{"formula": "thortveitite-type In2Si2O7", "case": "under biaxial strain of +2% in the (001) plane, other dimensions fixed", "xc": "HSE06@PBE", "calculated minimum direct band gap [eV]": 4.341}
{"formula": "D03-ordered AlFe3", "case": "in the unit cell of Fe3Ga", "xc": "DFT-PBE", "average DOS within approximately ±0.2 eV of the Fermi level [states/eV per atom]": 0.909, "average electron speed at the Fermi level [10⁵ m/s]": 2.515, "spin polarization around the Fermi energy [%]": -51.38, "maximum atom-resolved spin moment [μB]": 2.379, "expt.": "unstrained AlFe3 (D03, Fm-3m): ordered moment = 1.46 μB (for Fe, Fe1 site)"}
{"formula": "Pb2Ge2Se2TeS", "sg": "P4/mmm, no. 123", "case": "in the unit cell of Pb2Sn2Se2TeS", "xc": "DFT-PBEsol", "calculated band gap [eV]": 0.00}
{"formula": "In2SSeTe", "sg": "R3m, no. 160", "case": "in the unit cell of Sb2SSeTe", "xc": "DFT (LDA)", "average DOS within approximately ±0.2 eV of the Fermi level [states/eV per atom]": 0.234}